Formula, System, Theory, Remark, d(Al–H) [angstrom], Minimum bond distance r_min(Al–Al) [angstrom], d_max(Al–Al) [angstrom]
adsorbate-free Al (111) facet, "surface Al atom (bonded to H and 9 Al; level with the adsorbate-free surface's top heavy atom) beside the adsorbed product of the step B2H6 → H* + B2H5* (B2H6 dissociates at its B-H bond), 0.91 nm⁻² coverage", r²SCAN+rVV10, the product may have lower forms, 1.82, 2.76, 3.00